## clean α-Al₂O₃(0001), O atom (bonded to C, and to Al of the surface; one of 3 alike) of intact adsorbed W(CO)6, coverage 0.73 per nm²
PBEsol ΔSCF on r2SCAN+rVV10 geometries results
remark: its lab check passed, but had no case like this; less sure, as electrons probably drifted into a level that the hole pulls down
core-level O 1s binding energy (from the vacuum level of the adsorbate-free surface, calibrated to one measured line): 540.61 eV
core-level O 1s binding-energy shift (relative to the substrate's own line): 5.15 eV

## amorphous In₂O₃, O atom (bonded to 3 In; to 4 In without the defect; 2.81 Å from the defect) at an O vacancy holding two H (charge +2; as one H on metal and a hydroxyl; the missing O was bonded to 4 In; nearest metals In at 2.0 Å, In at 2.3 Å, In at 2.4 Å, In at 3.0 Å and In at 3.7 Å)
r²SCAN results
remark: not checked against measurements; a learned potential made the glass; without the cell's charged background, about 0.2 eV higher per unit of positive charge; with the core hole its sign may differ
initial-state O 1s binding-energy shift (relative to its element's mean in the defect-free film): 0.55 eV
initial-state O 1s binding-energy shift (relative to the same atom without the defect): 0.07 eV

## ZnTe (F-43m), In on Zn's site at the intrinsic stacking fault on (111), charge +1
PBEsol on r2SCAN geometries results
remark: not checked against measurements
segregation energy (on the site nearest the fault plane, negative if bound, from the side of the polar fault on which the guest's energy is lower): -0.011 eV

## reaction Co(Cp)* → Co(cyclo[CCHCHCHCH])* + H* on Co/Si-terminated CoSi(100) precovered with 13.7 Si per nm², 1.17 nm² cell
harmonic transition-state theory on r2SCAN+rVV10//rev-vdW-DF2 results
remark: the same calculation in rev-vdW-DF2 missed its lab check on clean surfaces' barriers; the surface itself rearranges; the slab's lower magnetic state isn't used
log10 of the backward rate constant in s⁻¹ (300 °C, per site at unit coverages): -5.4

## Fe (Im-3m), carbon interstitial migration, ferromagnetic
r2SCAN + harmonic transition-state theory on rescaled RPBE geometries and vibrations results
remark: the same calculation in RPBE missed its lab check on diffusivities; this functional tends to overestimate metals' moments
log10 of the diffusivity in m²/s (100 °C): -20.3
log10 of the diffusivity in m²/s (400 °C): -14.3
log10 of the diffusivity in m²/s (800 °C): -11.5
activation energy of diffusion (Arrhenius slope at 400 °C): 1.00 eV
log10 of the diffusion prefactor D0 in m²/s (400 °C): -6.8

## amorphous SiO₂ with 4.1 OH/nm², reaction O-H* + Ru(chd)(CO)3 → O-Ru(CO)3(chd·H)* (Ru(chd)(CO)3 = tricarbonyl(1,3-cyclohexadiene)ruthenium) at a full inhibitor layer of acetic acid (bound by AcOH + OH* → C2H3O2* + H2O; 3.4 per nm²), less one molecule per cell,, 1.45 nm² cell
r2SCAN+rVV10 results
remark: not checked against measurements; an unconfirmed saddle; one patch of a glass that a learned potential made; the slab has a lower form
transition-state energy (relative to the separated reactants): 0.81 eV
activation barrier (from the adsorbed state): 1.51 eV
shift of the transition-state energy by the inhibitor (inhibited less uninhibited surface, each at its best site): 0.89 eV

## the gas-phase reaction Ti(C5Me5)(OMe)3 → Ti(C5Me5)H(OMe)2 + HCHO
r2SCAN-D4//PBE0-D3(BJ) results
remark: not checked against measurements; the saddle lies below the separated products
activation enthalpy at 298 K (one step): 212.9 kJ/mol

## wurtzite GaN (P63mc), vacancy of N, charge +1
r²SCAN results
remark: such values missed their lab check
initial-state N 1s binding-energy shift from the perfect crystal (mean over 9 atoms 3.2 Å from the defect's centre, the lower in value of 2 sorts there): 0.51 eV
initial-state N 1s binding-energy shift from the perfect crystal (mean over 3 atoms 3.2 Å from the defect's centre, the higher in value of 2 sorts there): 0.56 eV